compound & case & functional & remark & result \\
\hline
adsorbed CH3CH2I → adsorbed CH2CH2I + adsorbed H on Ru(0001) bearing 3.1 Me-amd ligands per nm² & 1.59 nm² cell, Me-amd: N,N'-dimethylacetamidinate & harmonic transition-state theory on RPBE//rev-vdW-DF2 & any barrier to entering the layer is left out; only an estimate, as no saddle converged; may be too fast, as any rise to the separated fragments isn't counted; a reactant or product has no intact minimum; further bonds break past the saddle & log10 of the reactive sticking probability at 300 °C, assuming no blocking by the layer -25.7 \\
Mo(CH2CHCH2)4* dissociation into Mo(CH2CHCH2)3* and CH2CHCH2* on Mo(110) with 9.1 preadsorbed NH per nm² & 1.75 nm² cell & harmonic transition-state theory on rev-vdW-DF2 & this method missed its lab check on clean surfaces' barriers; the layer has a lower arrangement that the search missed; any barrier to entering the layer is left out; may be too fast, as any rise to the separated fragments isn't counted & log10 of the reactive sticking probability at 300 °C, assuming no blocking by the layer 0.0 \\
splitting of adsorbed Rh(acac)(CO)2 into Rh(CH3C(O)CHC(CH2)O)(CO)2* and H* on Rh(211) with a preadsorbed B density of 11.2 per nm² & 1.78 nm² cell, acac: acetylacetonate & harmonic transition-state theory on r²SCAN+rVV10//rev-vdW-DF2 & the same calculation in rev-vdW-DF2 missed its lab check on clean surfaces' barriers; the slab's lower magnetic state isn't used; may be too fast, as any rise to the separated fragments isn't counted & log10 of the fraction of gas-phase collisions with the surface that lead to reaction at 300 °C 0.0 \\
reaction Ir(C2H4)2(acac)* → Ir(C2H4)2* + acac* on Ir(211) precovered with 6.6 CH3 per nm² & 1.82 nm² cell, acac: acetylacetonate & harmonic transition-state theory on optB88-vdW//rev-vdW-DF2 & the same calculation in rev-vdW-DF2 missed its lab check on clean surfaces' barriers; the barrier may be far too high, as the path may not begin at the reactant's lowest pose; any barrier to entering the layer is left out; DFT didn't follow the whole path; may be too fast, as any rise to the separated fragments isn't counted & log10 of the reactive sticking probability at 300 °C, assuming no blocking by the layer -8.0 \\